Crystal & Symmetry & Case & Functional & Remark & Result \\
\hline
Hg$_{0.733}$Ge$_{0.267}$Te & F-43m & disordered solid solution & r2SCAN+rVV10 & The cell didn't keep the structure that is given, since its atoms moved up to 1.0 Å from their sites and it was strained by 5%, so its values are those of a distorted form & mixing energy -19.6 meV/atom; interaction parameter of mixing Ω$_{mix}$ -0.201 eV per shared site; ρ 7.30 g/cm3; excess volume relative to Vegard's law -5.0 % \\
Pt$_{0.857}$Hf$_{0.143}$Se$_2$ & P-3m1 & disordered solid solution & r2SCAN+rVV10 & - & mixing energy 30.6 meV/atom; interaction parameter of mixing Ω$_{mix}$ 0.751 eV per shared site; net spin magnetic moment per atom 0.00 μB per atom; ρ 8.64 g/cm3; excess volume relative to Vegard's law 3.4 % \\
In$_{0.945}$Sb$_{0.055}$P & F-43m & disordered solid solution & r2SCAN+rVV10 & - & mixing energy 13.3 meV/atom; interaction parameter of mixing Ω$_{mix}$ 0.516 eV per shared site; ρ 4.73 g/cm3; excess volume relative to Vegard's law -0.4 % \\
Pb$_{0.491}$Ca$_{0.509}$S & Fm-3m & disordered solid solution & r2SCAN+rVV10 & - & mixing energy 18.6 meV/atom; interaction parameter of mixing Ω$_{mix}$ 0.149 eV per shared site; ρ 5.20 g/cm3; excess volume relative to Vegard's law 0.7 % \\
Pb0.867Cd0.133S & Fm-3m & random alloy & r2SCAN+rVV10 & - & mixing energy 12.2 meV/atom; interaction parameter of mixing Ω$_{mix}$ 0.211 eV per shared site; ρ 7.41 g/cm3; excess volume relative to Vegard's law 0.3 % \\
Cu$_2$Hg$_{0.75}$Mn$_{0.25}$SiS$_4$ & Pmn2$_1$ & disordered solid solution & DFT-r2SCAN & - & mixing energy 1.2 meV/atom; interaction parameter of mixing Ω$_{mix}$ 0.052 eV per shared site; net spin magnetic moment per atom 0.00 μB per atom; ρ 4.89 g/cm3; excess volume relative to Vegard's law 0.0 % \\
ZnO0.979Te0.021 & P63mc & random alloy & DFT-r2SCAN & - & mixing energy 26.0 meV/atom; interaction parameter of mixing Ω$_{mix}$ 2.544 eV per shared site; ρ 5.77 g/cm3; excess volume relative to Vegard's law -0.2 % \\
Hf0.733Sm0.267N & Fm-3m & random alloy & DFT-r2SCAN & - & mixing energy 25.7 meV/atom; interaction parameter of mixing Ω$_{mix}$ 0.263 eV per shared site; ρ 12.18 g/cm3; excess volume relative to Vegard's law -0.7 % \\
La$_3$Ir$_{0.25}$Sb$_{0.75}$O$_7$ & Cmcm & disordered solid solution & DFT-r2SCAN & - & mixing energy 1.4 meV/atom; interaction parameter of mixing Ω$_{mix}$ 0.085 eV per shared site; net spin magnetic moment per atom 0.00 μB per atom; ρ 6.76 g/cm3; excess volume relative to Vegard's law 0.2 % \\
Pb$_{0.25}$Sn$_{0.75}$O & P4/nmm & disordered solid solution & r2SCAN+rVV10 & - & mixing energy -11.6 meV/atom; interaction parameter of mixing Ω$_{mix}$ -0.123 eV per shared site; ρ 7.27 g/cm3; excess volume relative to Vegard's law 0.7 % \\
Co$_2$Fe$_{0.5}$Hf$_{0.5}$Al & Fm-3m & disordered solid solution & DFT-r2SCAN & - & mixing energy 47.6 meV/atom; interaction parameter of mixing Ω$_{mix}$ 0.761 eV per shared site; net spin magnetic moment per atom 0.75 μB per atom; ρ 8.73 g/cm3; excess volume relative to Vegard's law -0.1 % \\
Ni$_{0.5}$Mn$_{0.5}$MoO$_4$ & P2/c & disordered solid solution & r2SCAN+U & - & mixing energy 3.7 meV/atom; interaction parameter of mixing Ω$_{mix}$ 0.089 eV per shared site; net spin magnetic moment per atom 0.00 μB per atom; ρ 5.45 g/cm3; excess volume relative to Vegard's law -0.2 % \\
ZrTe$_{1.5}$S$_{1.5}$ & P2$_1$/m & disordered solid solution & r2SCAN+rVV10 & - & mixing energy 60.4 meV/atom; interaction parameter of mixing Ω$_{mix}$ 0.322 eV per shared site; ρ 5.24 g/cm3; excess volume relative to Vegard's law 4.9 % \\
W$_{0.25}$Cr$_{0.75}$B & I4$_1$/amd & disordered solid solution & DFT-r2SCAN & - & mixing energy 17.0 meV/atom; interaction parameter of mixing Ω$_{mix}$ 0.182 eV per shared site; net spin magnetic moment per atom 0.00 μB per atom; ρ 8.94 g/cm3; excess volume relative to Vegard's law 1.9 % \\
Si$_{0.938}$Cr$_{0.062}$Se$_2$ & P2$_1$/c & disordered solid solution & r2SCAN+rVV10 & - & mixing energy 4.4 meV/atom; interaction parameter of mixing Ω$_{mix}$ 0.227 eV per shared site; net spin magnetic moment per atom 0.04 μB per atom; ρ 3.83 g/cm3; excess volume relative to Vegard's law 0.1 % \\
Co$_2$Mn$_{0.25}$Hf$_{0.75}$Sn & Fm-3m & disordered solid solution & DFT-r2SCAN & - & mixing energy 17.1 meV/atom; interaction parameter of mixing Ω$_{mix}$ 0.364 eV per shared site; net spin magnetic moment per atom 0.69 μB per atom; ρ 10.9 g/cm3; excess volume relative to Vegard's law 0.5 % \\
Cu$_2$CdSiSe$_3$S & Pmn2$_1$ & disordered solid solution & DFT-r2SCAN & - & mixing energy 4.6 meV/atom; interaction parameter of mixing Ω$_{mix}$ 0.049 eV per shared site; ρ 5.17 g/cm3; excess volume relative to Vegard's law -0.1 % \\
Zr0.762Mo0.238S2 & P-3m1 & random alloy & r2SCAN+rVV10 & - & mixing energy 39.8 meV/atom; interaction parameter of mixing Ω$_{mix}$ 0.658 eV per shared site; net spin magnetic moment per atom 0.10 μB per atom; ρ 3.97 g/cm3; excess volume relative to Vegard's law 1.0 % \\
Sc$_{0.233}$Hf$_{0.767}$N & Fm-3m & disordered solid solution & DFT-r2SCAN & Its Hf was calculated without spin, though such an ion may have a moment. In our three tests the state with spin was the lower, so these values may be a wrong state's & mixing energy -45.7 meV/atom; interaction parameter of mixing Ω$_{mix}$ -0.511 eV per shared site; ρ 11.64 g/cm3; excess volume relative to Vegard's law -0.2 % \\
V0.75Ge0.25O2 & Pmma & random alloy & r2SCAN+U & - & mixing energy -1.3 meV/atom; interaction parameter of mixing Ω$_{mix}$ -0.021 eV per shared site; net spin magnetic moment per atom 0.25 μB per atom; ρ 5.04 g/cm3; excess volume relative to Vegard's law -0.3 % \\
Sn$_{0.857}$Pt$_{0.143}$Se$_2$ & P-3m1 & disordered solid solution & r2SCAN+rVV10 & - & mixing energy -10.6 meV/atom; interaction parameter of mixing Ω$_{mix}$ -0.261 eV per shared site; ρ 6.18 g/cm3; excess volume relative to Vegard's law 0.8 % \\
Pb0.257Ba0.743Te & Fm-3m & random alloy & r2SCAN+rVV10 & - & mixing energy 24.1 meV/atom; interaction parameter of mixing Ω$_{mix}$ 0.252 eV per shared site; ρ 5.75 g/cm3; excess volume relative to Vegard's law 0.4 % \\
Sc$_{0.25}$Hf$_{0.75}$CoGe & Pnma & disordered solid solution & DFT-r2SCAN & - & mixing energy 1.3 meV/atom; interaction parameter of mixing Ω$_{mix}$ 0.020 eV per shared site; net spin magnetic moment per atom 0.25 μB per atom; ρ 10.1 g/cm3; excess volume relative to Vegard's law -0.1 % \\
Nb$_{0.5}$Mo$_{0.5}$Pt & Pmma & disordered solid solution & DFT-r2SCAN & - & mixing energy -17.6 meV/atom; interaction parameter of mixing Ω$_{mix}$ -0.141 eV per shared site; net spin magnetic moment per atom 0.00 μB per atom; ρ 15.36 g/cm3; excess volume relative to Vegard's law -0.3 % \\